Crystal	Space group	Functional	Result
YTaO4	C2/m	PBEsol	mean Y–neighbor distance (6 nearest neighbors) 2.256 Å
YInScAlN4	P2/m, #10	PBE	mean Y–neighbor distance (6 nearest neighbors) 2.392 Å; mean In–neighbor distance (6 nearest neighbors) 2.333 Å
Y2ScAlN4	P2/m	PBE	mean Y–neighbor distance (6 nearest neighbors) 2.384 Å
YInSc5N7	Cm, #8	PBEsol	mean Y–neighbor distance (6 nearest neighbors) 2.340 Å; mean In–neighbor distance (6 nearest neighbors) 2.332 Å
Y2InCu3O6	C2/m, #12	PBEsol	mean Y–neighbor distance (6 nearest neighbors) 2.267 Å; mean In–neighbor distance (6 nearest neighbors) 2.200 Å
Y2Sc3InN6	Cm, #8	PBEsol	mean Y–neighbor distance (6 nearest neighbors) 2.347 Å
YInSi2O7	C2	PBEsol	mean Y–neighbor distance (6 nearest neighbors) 2.261 Å; mean In–neighbor distance (6 nearest neighbors) 2.175 Å
Y2ScGaN4	Cm, #8	PBEsol	mean Y–neighbor distance (6 nearest neighbors) 2.372 Å